DFT results

Crystal & Space group & System & Theory & Remark & Result \\
\hline
Si$_5$PC$_2$ & P1, triclinic & middle pair & GFN1-xTB (tight binding) & - & electronic DOS in a window of about ±0.4 eV centered on the Fermi energy 0.117 states/eV per atom; pair interaction energy (negative = attractive) -0.239 eV \\
TlIn & R$\bar{3}$m, rhombohedral & - & PBEsol & doubtful & electronic DOS in a window of about ±0.4 eV centered on the Fermi energy 0.696 states/eV per atom \\
HfAgGa$_2$ & P4/mmm, tetragonal & point defect Hf$_{\mathrm{Ag}}$ (q = 0), 32-atom cell & PBE & - & electronic DOS in a window of about ±0.4 eV centered on the Fermi energy 0.395 states/eV per atom \\
antiperovskite Fe$_3$PdN & - & point defect O$_{\mathrm{N}}$, 25% O & PW91 & - & electronic DOS in a window of about ±0.4 eV centered on the Fermi energy 0.891 states/eV per atom; spin polarisation in the vicinity of the Fermi level -61.26 %; total spin moment m$_s$ of the cell 32.08 Bohr magnetons; largest atomic spin magnetic moment 2.530 Bohr magnetons \\
InAlPSb & R3m & neutral Sb vacancy, 28-atom cell & AM05 & - & electronic DOS in a window of about ±0.4 eV centered on the Fermi energy 0.334 states/eV per atom \\
tantalum ditelluride (TaTe$_2$) & P6$_3$mc, hexagonal & - & PBE+D3(BJ) & - & electronic DOS in a window of about ±0.4 eV centered on the Fermi energy 0.688 states/eV per atom \\
lanthanum monoselenide (LaSe) & Immm, orthorhombic & - & PBE & - & electronic DOS in a window of about ±0.4 eV centered on the Fermi energy 0.613 states/eV per atom; intraband plasma frequency ω$_p$ (isotropic average) 5.293 eV; product of resistivity and electron mean free path, averaged over directions 11.98 10⁻¹⁶ Ω m² \\
Hf$_2$Ta$_2$WC$_5$ & Imm2, orthorhombic & - & RPBE & - & electronic DOS in a window of about ±0.4 eV centered on the Fermi energy 0.293 states/eV per atom \\
Cr$_6$CdGe & Pm$\bar{3}$, cubic & - & PBE & - & electronic DOS in a window of about ±0.4 eV centered on the Fermi energy 0.738 states/eV per atom \\
pyrite-type palladium diselenide & - & - & PBE & - & electronic DOS in a window of about ±0.4 eV centered on the Fermi energy 0.590 states/eV per atom \\
Si$_4$CGe$_3$ & R3m, rhombohedral & point defect C$_{\mathrm{Si}}$ (q = 0) (site 2 of 4), 32-atom cell & GFN1-xTB (tight binding) & - & electronic DOS in a window of about ±0.4 eV centered on the Fermi energy 0.121 states/eV per atom \\
ScV$_2$N$_2$Br & P$\bar{6}$m2, hexagonal & point defect P$_{\mathrm{Br}}$, 1 in 4 & PBE & - & electronic DOS in a window of about ±0.4 eV centered on the Fermi energy 0.703 states/eV per atom; spin polarisation in the vicinity of the Fermi level 7.15 %; total spin moment m$_s$ of the cell 2.019 Bohr magnetons; largest atomic spin magnetic moment 0.469 Bohr magnetons \\